Crystal & Symmetry & Theory & Remark & top zone-centre optical mode [1/cm] \\
\hline
Zn$_{2}$GaNO$_{2}$ & #36 & SevenNet-0 (machine-learned potential) & without LO-TO splitting & 655 \\
MoMn$_{2}$Ga & #123 & GGA-PBEsol & without LO-TO splitting & 271 \\
CsNaZnS$_{2}$ & #15 & GGA-PBEsol & without LO-TO splitting & 322 \\
SrYSe$_{2}$F & #129 & GGA-PBEsol & without LO-TO splitting & 299 \\
SrPt$_{2}$CuGa & #119 & SevenNet-0 (machine-learned potential) & without LO-TO splitting & 169 \\
PtPd$_{3}$Te$_{8}$ & #164 & PET-OMat-S (machine-learned potential) & without LO-TO splitting & 180 \\
Sc$_{2}$WBiO$_{8}$ & #65 & GGA-PBEsol & without LO-TO splitting & 812 \\
FeGeOS & #19 & GGA-PBEsol & without LO-TO splitting & 570 \\
Hf$_{4}$ZrC$_{5}$ & #87 & MACE-MPA-0 (machine-learned potential) & without LO-TO splitting & 626 \\
Ca$_{2}$Pd & #189 & PET-OMat-S (machine-learned potential) & without LO-TO splitting & 225 \\
Sc3NiAu2 & P-3m1 & SevenNet-0 (machine-learned potential) & without LO-TO splitting & 186 \\
Sc$_{4}$PdNi$_{2}$Zn & #166 & GGA-PBEsol & without LO-TO splitting & 252 \\
Sc$_{3}$IrO & #167 & SevenNet-0 (machine-learned potential) & without LO-TO splitting & 367 \\
In8GaBi2 & Immm & PET-OMAD-S (machine-learned potential) & without LO-TO splitting & 118 \\
Fe$_{2}$CoNi$_{4}$ & #139 & MEAM (force field) & without LO-TO splitting & 308 \\
InCdTiCl6 & P312 & GGA-PBEsol & without LO-TO splitting & 294 \\
Ti$_{3}$ZnAl$_{2}$ & #123 & PET-OMat-S (machine-learned potential) & without LO-TO splitting & 292 \\
Ni6BSn2 & Fm-3m & MACE-MPA-0 (machine-learned potential) & without LO-TO splitting & 557 \\
RuCoNi & Pmm2 & MACE-MPA-0 (machine-learned potential) & without LO-TO splitting & 229 \\
Mn$_{4}$CuAl$_{5}$ & #123 & r²SCAN & without LO-TO splitting & 324 \\
Rb$_{2}$CaCl$_{2}$I$_{2}$ & #139 & PET-MAD-S 1.6 (machine-learned potential) & without LO-TO splitting & 281 \\
TiTa$_{2}$NbC$_{4}$ & #119 & PET-OMat-S (machine-learned potential) & without LO-TO splitting & 634 \\
BaAuO2 & R-3m & SevenNet-0 (machine-learned potential) & doubtful: it relaxed to a cell whose proportions differ from the given one's by over 8%; without LO-TO splitting & 525 \\
RbBaHgBi & #216 & MACE-MPA-0+D3(BJ) (machine-learned potential) & without LO-TO splitting & 97 \\